Computed values

compound	space group	system	method	result
TiVC	I-4m2	(100) surface, 8.2 Å film	PBEsol	density of states N(E) averaged over approximately E_F ± 0.2 eV 0.697 states/eV per atom
GdB2	-	(11-20) slab, ~8 Å thick	HISS	density of states N(E) averaged over approximately E_F ± 0.2 eV 0.256 states/eV per atom; degree of spin polarisation around E_F -9.18 %; maximum site-projected spin moment 7.126 μ_B
orthorhombic MoRh2(001)	Pnma	4.1 Å thick layer	r2SCAN+SOC	density of states N(E) averaged over approximately E_F ± 0.2 eV 0.959 states/eV per atom
tetragonal NiSe	P42/mnm	-	N12-SX	density of states N(E) averaged over approximately E_F ± 0.2 eV 0.446 states/eV per atom
tetragonal HfZr4Ag	P4/mmm	-	HISS	density of states N(E) averaged over approximately E_F ± 0.2 eV 0.794 states/eV per atom
MgFe4Sn6	I-42m	(100) surface, 9.8 Å film	PBEsol	density of states N(E) averaged over approximately E_F ± 0.2 eV 0.794 states/eV per atom; maximum site-projected spin moment 2.369 μ_B
rhombohedral KZrTe2(11-20)	R3m	6.1 Å thick layer	HSE06	density of states N(E) averaged over approximately E_F ± 0.2 eV 0.184 states/eV per atom
orthorhombic VNbO4	Cmm2	-	r2SCAN	density of states N(E) averaged over approximately E_F ± 0.2 eV 0.401 states/eV per atom; degree of spin polarisation around E_F 82.61 %; maximum site-projected spin moment 1.623 μ_B